trigonal Ca3Si2Te6 (space group P-31c, #163) was studied in DFT-HSE06, where its calculated direct band gap equals 2.46 eV and its calculated band gap including spin-orbit coupling equals 2.17 eV. Within r2SCAN+rVV10, Ag3ScIn2Te6 (space group I-42d) is found to have a formation energy from the elements of -0.46 eV/atom. The (10-12) surface of Ti2Mo2GeC3 (space group P63/mmc) was studied in DFT-r2SCAN, where its work function Φ equals 3.90 eV. Within DFT-r2SCAN, the (001) surface of tetragonal Ni3P (trinickel phosphide) (space group I-4, #82) (ISPIN = 1) is found to have a surface energy per unit area of 1.92 J m⁻². triclinic LaGdBi14Te16Se16 (space group P1, #1) was studied in r2SCAN+rVV10 (remark: the magnetic order is undecided), where its total magnetic moment per atom equals 0.15 μB/atom. Within r2SCAN+rVV10, monoclinic SrLa2Cu2ZnTe3Se3 (space group Cm, #8) is found to have a formation energy from the elements of -1.30 eV/atom. Within DFT-r2SCAN, tetragonal ordered In0.2Al0.8N (space group I-4, #82) is found to have a rigidity modulus of 113 GPa and a Young's modulus E of 283 GPa. Within DFT-r2SCAN, hexagonal AgSc(CO3)2 (space group P63/m, #176) is found to have a calculated bandgap energy of 3.40 eV. Within DFT-r2SCAN, tetragonal Re2B (space group I4/mcm, #140) is found to have a formation energy from the elements of -0.20 eV/atom. tetragonal RbMgAs (space group P4/nmm, #129) was studied in an optimally tuned hybrid with spin-orbit coupling, where its calculated bandgap energy equals 2.13 eV. The (301) surface of Pt5Si4 (space group I4/m) was studied in DFT-r2SCAN, where its surface energy per unit area equals 1.10 J m⁻². InAlO3 (space group R3c) was studied in DFT-HSE06, where its calculated direct band gap equals 4.22 eV, its calculated density equals 6.22 g/cc and its ΔE vs. competing phases equals 67 meV/atom. Within G0W0@r2SCAN (with r2SCAN's spin-orbit coupling added), tetragonal ZnBeS2 (space group I-42d, #122) is found to have a minimum vertical band gap from one-shot GW with spin-orbit coupling of 4.71 eV and a calculated offset of the smallest direct gap above the band gap in G0W0 with SOC of 0.00 eV. orthorhombic CaMgO2 (calcium magnesium dioxide) (space group Pmmn, #59) was studied in DD-RSH-CAM, where its calculated bandgap difference (lowest direct − fundamental, DD-RSH-CAM) equals 0.00 eV. Within DFT-r2SCAN, tetragonal Na2CaMn2GeV2O12 (space group I41/acd, #142) is found to have a bulk modulus B_0 of 106 GPa. Within DFT-r2SCAN, trigonal InCr6Te8 (space group P-3m1, #164) is found to have a formation energy from the elements of -0.39 eV/atom. Within DFT-r2SCAN, the (001) surface of Ba3IF5 (space group P4/nmm) is found to have an E_vac − E_VBM of 7.17 eV. cubic MnTaTe (space group F-43m, #216) was studied in DFT-r2SCAN, where its bulk modulus B_0 equals 184 GPa. Within r2SCAN+rVV10, the (001) tetragonal LiCuZnSnS4 surface (space group I-4, #82) (remark: may be polar) is found to have a surface energy per unit area of 1.27 J m⁻². Within DFT-r2SCAN, the (10-12) surface of Zr30In5CBi18 (space group P-31m) is found to have a surface energy per unit area of 1.13 J m⁻². monoclinic Na3NbO4 (trisodium niobate) (space group P2/c, #13) was studied in DFT-r2SCAN, where its total magnetic moment per atom equals 0.00 μB/atom. hexagonal LiGa2SbSe2 (space group P63mc, #186) was studied in r2SCAN+rVV10, where its calculated density equals 4.70 g/cc, its ΔE vs. competing phases equals 12 meV/atom and its E_coh equals 3.40 eV/atom. NaGe2N3 (space group Cmc21) was studied in DFT-HSE06, where its calculated direct band gap equals 4.07 eV and its calculated band gap including spin-orbit coupling equals 3.95 eV. Within r2SCAN+rVV10, the (01-18) rhombohedral ordered Mg0.75Zn0.25O surface (space group R-3m, #166) is found to have a surface energy per unit area of 1.21 J m⁻².